1. diamond-structure Si (Fd-3m) in which O replaces 1.56% of the atoms (N_O = 7.7×10²⁰ cm⁻³), periodic array of neutral dopants, at the undoped r2SCAN lattice, site symmetry mm2: r2SCAN (remark: not checked against measurements) mean nearest-neighbor distance of O 2.381 Å, shortest nearest-neighbor distance of O 1.693 Å, longest nearest-neighbor distance of O 3.069 Å, displacement of O from the lattice site 1.04 Å, mean nearest-neighbor distance of the replaced atom in the undoped host 2.357 Å, calculated change in the band gap from the dopants' lattice strain alone -0.014 eV
2. fluorinated rutile SnO2(110), with 9.3 F per nm², reaction Sn* + 4 F* + 2 H(Me2amd)(g) → Sn vacancy + SnF2(Me2amd)2(g) + 2 HF(g) (Me2amd = N,N'-dimethylacetamidinate) at a top Sn atom (originally bonded to 5 O and 1 F), 1.29 nm² cell: rev-vdW-DF2//r²SCAN+rVV10 (remark: r2SCAN+rVV10 missed its lab check on which materials etch; sensitive to the slab's thickness) overall reaction energy per atom removed 3.99 eV
3. HfN (Fm-3m), Pd migration by the vacancy mechanism, on N's site, paired with a vacancy of N, rich limits set by the pure elements or spontaneous vacancies, ignoring other compounds: RPBE on r²SCAN geometries (remark: the same calculation in r2SCAN missed its lab check; diffusion in real samples may be far faster) activation energy of diffusion with equilibrium vacancies (Hf-rich) 2.99 eV, activation energy of diffusion with equilibrium vacancies (N-rich) 3.75 eV
4. rearranged bare-surface C54-TiSi2(001) with 3.8 F atoms per nm² adsorbed, periodic surface cell, 1.57 nm² in area: r²SCAN+rVV10 (remark: a rebuilt layer, which a real surface needn't reach) mean Bader charge (added F bonded to 1 Ti) -0.66 e, mean F-Ti bond length (added F bonded to 1 Ti) 1.784 Å
5. amorphous Ga-Zn mixed oxide with a molar Ga-to-Zn ratio of 1:2, O atom (bonded to 1 Ga and 3 Zn; 3.94 Å from the defect) at interstitial H (charge +1; as a hydroxyl; nearest metals Zn at 2.2 Å, Ga at 2.5 Å, Zn at 2.5 Å, Zn at 2.9 Å and Ga at 3.0 Å): LAK on r²SCAN geometries (remark: such values missed their lab check; a learned potential made the glass; the sign means little, as η is near 1) quadrupole coupling C_Q of ¹⁷O -2.42 MHz
6. O-decorated V_N near the interface between Si3N4 and the polar GaN surfaces, d = 6.0 Å into GaN, interface 2: N-polar GaN(000-1)/Si3N4: r2SCAN (remark: one site in one model; not checked against measurements) passivation reaction energy (negative if exothermic) exchanging atoms with O2 molecules (Fermi level at mid-gap of GaN) -5.35 eV, passivation reaction energy (negative if exothermic) from H2O, releasing H2 (Fermi level at mid-gap of GaN) -2.86 eV
7. hydroxylated m-ZrO2(-111) slab with 4.5 bridge-bonded OH per nm² of surface, C atom (bonded to 3 H and C; one of 4 alike) of intact adsorbed Zr(NEtMe)4, adsorption density 0.75 nm⁻²: HSE06 ΔSCF on r²SCAN+rVV10 geometries (remark: its lab check passed, but had no case like this; a bond of the surface opens) core-level C 1s binding energy (from the vacuum level of the adsorbate-free surface, calibrated to one measured line) 289.38 eV
8. hexagonal lanthanum(III) oxide (P-3m1), Cu_La, N↑ − N↓ equivalent to 1 μB at q = +1 and 0 μB at q = 0: HSE06 (remark: it has rearranged away from the named sites; the same atoms are lower as another defect; the host also self-traps holes; from an extrapolated curve; such barriers missed their lab check, and real ones can be far lower) classical capture barrier from the configuration-coordinate curves (hole capture at charge 0) 0.03 eV, Marcus capture barrier (hole capture at charge 0) 0.04 eV
9. MgCl2(10-14) surface, ligand transfer Cl* + Si(CH3)3(NMe2) → NMe2* + SiCl(CH3)3, which hands NMe2 to a top Mg atom (originally bonded to 5 Cl), periodic surface cell, 1.56 nm² in area: HSE06-D3(BJ)//r²SCAN+rVV10 (remark: r2SCAN+rVV10 missed its lab check on barriers; includes a rearrangement after desorption) overall barrier (largest rise from any state to a later one, desorption included) 2.30 eV
10. H interstitial in 1:1:1 (In:Ga:Mg) amorphous In-Ga-Mg oxide, simulation cell of 154 atoms, sample ID 1: r²SCAN + transition-state theory (remark: a learned potential made the glass; not checked against measurements) ratio of the proton's diffusivity to the deuteron's (at 100 °C) 2.0, ratio of the proton's diffusivity to the deuteron's (at 200 °C) 1.7, ratio of the proton's diffusivity to the deuteron's (at 300 °C) 1.5, ratio of the proton's diffusivity to the deuteron's (at 400 °C) 1.4
11. monoclinic HfO2 (P21/c), Ba on Hf's site next to Nb on Hf's site, charge -2, spin 1/2, about C1 symmetry, nucleus: Nb with 7 O at 1.92 to 2.38 Å, part of the defect and with the most spin: HSE06 (remark: transition-metal guests' couplings missed their lab check; the orbital term is left out, and may be large) axial ⁹³Nb hyperfine coupling b (A∥ = a + 2b) -101 MHz
12. free monolayer of h-BN, one impact of a neutral 50 eV Ar atom, incident at 75° from the normal, on a line that passes 1.94 Å from N at the top and 1.56 Å from B at the top, slab at 0 K, depths below the host's highest atom, negative above it: r²SCAN molecular dynamics (remark: one trajectory, not a mean) depth of the projectile (at 25.9 fs) -2.49 Å, depth of the projectile (at 30.1 fs) -2.34 Å, depth of the projectile (at 51.5 fs) -1.91 Å, depth of the projectile (at 69.1 fs) -2.13 Å, depth of the projectile (at 95.5 fs) -3.00 Å, depth of the projectile (at 117.4 fs) -3.81 Å